Simulation summary

We ran r2SCAN on MgHgZnCdS4 in Pm and found that its heat of formation is -0.89 eV/atom.